Tl2HgSnSe4 (I-42m) by r2SCAN+rVV10 => mass per unit volume 7.76 g/cm3, signed distance to the hull of all other phases (positive above) -14 meV atom⁻¹, cohesive energy 2.90 eV per atom; vs experiment: density = 7.7871 g/cm³ (tetragonal, X-ray density)